First-principles data

Calculations on VPt2Se6 (space group P-31m) with LDA yield a density of states within about 0.4 eV of the Fermi level of 0.546 states/eV per atom, a spin polarisation near the Fermi level of 59.05 % and a largest spin moment on one atom of 1.561 μB.
Calculations on Nb2Ba3S7 (space group I4/mmm, No. 139) with r2SCAN yield a density of states within about 0.4 eV of the Fermi level of 0.262 states/eV per atom.
With HSE06, we obtain for lithium on the niobium site (Li(Nb)) in A15 PtNb3 (space group Pm-3n, No. 223) (1/24 substitution) a density of states within about 0.4 eV of the Fermi level of 0.711 states/eV per atom.
With HISS, we obtain for Hf substituting for Sc (next to 12 Al, 3 La and 1 Sc) in LaSc3Al8 (space group Cm) (1 in 9) a density of states within about 0.4 eV of the Fermi level of 0.399 states/eV per atom.
With r2SCAN, we obtain for P substituting for N (site 2 of 4) in Hf2Ti3CN4 (space group I4mm) (1 in 20) a density of states within about 0.4 eV of the Fermi level of 0.367 states/eV per atom.
Calculations on a neutral Ni-on-Si antisite in Ni6SiS2 (space group I4mm) (36-atom cell) with r2SCAN+rVV10 yield a density of states within about 0.4 eV of the Fermi level of 0.662 states/eV per atom, a spin polarisation near the Fermi level of -9.10 %, a net spin moment of the cell of 2.624 μB and a largest spin moment on one atom of 1.071 μB.
Calculations on zinc on the gold site (Zn(Au)) (site 1 of 2) in Au4LaBa (space group I-4m2, No. 119) (1/20 substitution) with BEEF-vdW yield a density of states within about 0.4 eV of the Fermi level of 0.587 states/eV per atom.
With r2SCAN, we obtain for mercury on the gold site (Hg(Au)) in In4Au3 (space group I-43d, No. 220) (1/12 substitution) a density of states within about 0.4 eV of the Fermi level of 0.308 states/eV per atom.